Calculated properties

* bare Pd(111), surface Pd atom (bonded to 9 Pd, and to N and Si of the adsorbate; 0.1 Å above the adsorbate-free surface's top heavy atom) beside reacted SiH(NMe2)3 (split into C6H18N3Si (on Pd) and H (on Pd)), coverage 0.95 per nm²: r2SCAN on r2SCAN+rVV10 geometries (remark: other products may be lower) net Bader charge of the palladium atom in the ground state 0.06 e, Bader charge of Pd with the core hole (hole charge included) 0.22 e